Computed values

WC run on Cu₂CdSnTe₂S₂ (Fmm2, no. 42) (remark: doubtful: it includes the strain energy of another functional's geometry) finished: formation energy referenced to the I4̄2m phases of Cu₂CdSnTe₄ and Cu₂CdSnS₄ = 42.97 meV/atom